1. KLuF4 in R-3m, (11-20) surface, 5.8 Å film: GGA-PBEsol EA 2.0 eV
2. cubic ordered Li2Se0.25S0.75 in Pm-3m: GGA-PBEsol low-frequency dielectric constant 8